Simulation summary

Q: What does rSCAN give for NbMo₂WSe₈ (Pmm2) (remark: doubtful: it includes the strain energy of another functional's geometry)?
A: The ΔH_mix relative to NbMo₃Se₈ (Pmm2) and NbW₃Se₈ (Pmm2) is -0.526 meV/atom.

Task: estimate the PET-OMAD-S (machine-learned potential) result for NbMoW₂Se₈ (Pmm2) (remark: doubtful: it includes the strain energy of another functional's geometry).
Answer: ΔH_mix relative to NbMo₃Se₈ (Pmm2) and NbW₃Se₈ (Pmm2) -0.834 meV/atom